Calculated properties

La-Rh-Pt compound La2Rh3Pt [R-3m] by DFT (PBEsol) → lowest zone-centre optic mode frequency (negative when imaginary) 66.45 cm-1, phonon-induced electrical resistivity parallel to the basal plane at room temperature 38.04 μΩ-cm, c-axis resistivity due to electron-phonon scattering at room temperature 38.14 μΩ-cm, electron-phonon mass enhancement parameter λ 0.396, average distance an electron travels between collisions at room temperature 4.349 nm
Ti-Ru-Al compound TiRuAl2 [F-43m] by DFT-LDA → lowest zone-centre optic mode frequency (negative when imaginary) 192.5 cm-1
tantalum nickel silicide (TaNiSi4) [R-3m] by DFT (PBEsol) → lowest zone-centre optic mode frequency (negative when imaginary) 114.9 cm-1
Sc3ZnGa2 [P4/mmm] by HSE06 hybrid DFT → lowest zone-centre optic mode frequency (negative when imaginary) 106.7 cm-1
Ni-Au-Cd compound Ni2AuCd [P4/mmm], -1% uniaxial strain along [100] by DFT (PBEsol) → lowest zone-centre optic mode frequency (negative when imaginary) 92.23 cm-1
Pt-Al-Ga compound PtAl4Ga [P4/mmm] by DFT (PBEsol) → lowest zone-centre optic mode frequency (negative when imaginary) 110.6 cm-1
La2InNiB2N2 [P-4m2] by SevenNet-0 (machine-learned potential) → lowest zone-centre optic mode frequency (negative when imaginary) 68.02 cm-1
Mn-Co-Al compound Mn2CoAl [F-43m], +1.5% biaxial strain in the (110) plane by PET-OMat-S+D3(BJ) (machine-learned potential) → lowest zone-centre optic mode frequency (negative when imaginary) 228.2 cm-1
CdMg5S4Te2 [P3m1] by r2SCAN meta-GGA → lowest zone-centre optic mode frequency (negative when imaginary) 27.37 cm-1
Ba-Rh-Zn compound Ba2Rh2Zn [R-3m], -0.8% biaxial strain in the (0001) plane by r2SCAN meta-GGA → lowest zone-centre optic mode frequency (negative when imaginary) 27.40 cm-1
magnesium zinc oxide (Mg3ZnO4) [Imm2], at 12 GPa by DFT (PBEsol) → lowest zone-centre optic mode frequency (negative when imaginary) 171.5 cm-1, lattice thermal conductivity at room temperature, averaged over x, y and z 34.44 W/(m·K), mean κ_lat of the monoisotopic crystal at room temperature 35.96 W/(m·K)
osmium silicide (OsSi2) [Fm-3m], on the lattice of FeSi2 by AM05 → lowest zone-centre optic mode frequency (negative when imaginary) 390.1 cm-1
BeZnTe2 [I-42d] by r2SCAN meta-GGA → lowest zone-centre optic mode frequency (negative when imaginary) 70.91 cm-1, lattice thermal conductivity at room temperature, averaged over x, y and z 15.71 W/(m·K), κL perpendicular to c at room temperature 15.80 W/(m·K), c-axis phonon thermal conductivity κph at room temperature 15.51 W/(m·K), mean κ_lat of the monoisotopic crystal at room temperature 16.72 W/(m·K)
GaAl4As4Sb [I-4m2] by GFN1-xTB (tight binding) → lowest zone-centre optic mode frequency (negative when imaginary) -31.34 cm-1
titanium aluminum carbide (Ti3AlC) [Pm-3m], +2.25% uniaxial strain along [110], other dimensions held by HSE06 hybrid DFT → lowest zone-centre optic mode frequency (negative when imaginary) 205.3 cm-1
cobalt silicide (CoSi2) [I4/mcm], at 1.5 GPa by DFT (PBEsol) → lowest zone-centre optic mode frequency (negative when imaginary) 176.7 cm-1
Cd4ZnSeTe4 [I-4m2] by HSE06 hybrid DFT → lowest zone-centre optic mode frequency (negative when imaginary) 31.71 cm-1
niobium tin selenide (Nb2SnSe6) [P-3m1] by rev-vdW-DF2 → lowest zone-centre optic mode frequency (negative when imaginary) 21.98 cm-1
Au-Rh compound AuRh [P-6m2] by r2SCAN meta-GGA → lowest zone-centre optic mode frequency (negative when imaginary) 78.16 cm-1
Ca3PCl3 [Pm], on the lattice of Cd3PCl3 by r2SCAN meta-GGA → lowest zone-centre optic mode frequency (negative when imaginary) 31.25 cm-1, direction-averaged optical dielectric constant 3.425, n∞ (orientational average) 1.851
InB3N4 [P-43m], at 6 GPa by DFT (PBEsol) → lowest zone-centre optic mode frequency (negative when imaginary) 273.2 cm-1, lattice thermal conductivity at room temperature, averaged over x, y and z 21.68 W/(m·K), mean κ_lat of the monoisotopic crystal at room temperature 21.93 W/(m·K)
TaNbAs2O10 [Amm2] by r²SCAN+D3(BJ) → lowest zone-centre optic mode frequency (negative when imaginary) 53.74 cm-1, direction-averaged optical dielectric constant 3.587, n∞ (orientational average) 1.894
Fe-Al compound Fe7Al2 [P-3m1], +1.2% biaxial strain in the (0001) plane by r2SCAN meta-GGA → lowest zone-centre optic mode frequency (negative when imaginary) 109.6 cm-1
V3IrPt2 [C2/m] by DFT (PBEsol) → lowest zone-centre optic mode frequency (negative when imaginary) 92.48 cm-1
scandium nickel phosphide (Sc2NiP) [Amm2] by PET-OMat-S (machine-learned potential) → lowest zone-centre optic mode frequency (negative when imaginary) 158.0 cm-1
Co-Ni-Al compound Co2NiAl [P4/mmm], at 12 GPa by EAM (force field) (remark: doubtful: it relaxed to a cell whose proportions differ from the given one's by over 8%) → lowest zone-centre optic mode frequency (negative when imaginary) 205.2 cm-1
orthorhombic GeSe, -1.5% biaxial strain in the (001) plane, other dimensions held by r²SCAN+rVV10 → lowest zone-centre optic mode frequency (negative when imaginary) 37.47 cm-1
barium gold zinc silicide (BaAuZn2Si) [I4mm] by DFT-LDA → lowest zone-centre optic mode frequency (negative when imaginary) 80.40 cm-1
Cd2PbS2Te [Imm2] by r2SCAN meta-GGA → lowest zone-centre optic mode frequency (negative when imaginary) 30.38 cm-1
LaPdGe2Si [I4mm] by PET-MAD-S 1.6 (machine-learned potential) → lowest zone-centre optic mode frequency (negative when imaginary) 90.44 cm-1
InGa3PAs3 [R3m], +3% uniaxial strain along [1-100] by GFN1-xTB (tight binding) → lowest zone-centre optic mode frequency (negative when imaginary) 29.14 cm-1
Ba5Ta4O15 [P-3m1], +0.8% uniaxial strain along [1-100] by PET-OMat-S (machine-learned potential) → lowest zone-centre optic mode frequency (negative when imaginary) 54.88 cm-1